Within r²SCAN, monoclinic MnHgBr2 (C2/m) (remark: doubtful: it includes the strain energy of another functional's geometry) is found to have an E_f of -0.98 eV/atom.